Calculated properties

Task: estimate the LAK result for Pt₆GaPb (P4/mmm, no. 123) (+1.5% biaxial strain in the (100) plane).
Answer: computed band gap 0.00 eV